Q: What does RPBE at r2SCAN's lattice give for B on Ga's site next to Cu on Ga's site in zinc-blende GaAs (F-43m) (charge -2, Cs symmetry)?
A: The mean B–As distance over 4 neighbors of the defect B atom in a 64-site cell with one k-point is 2.161 angstrom.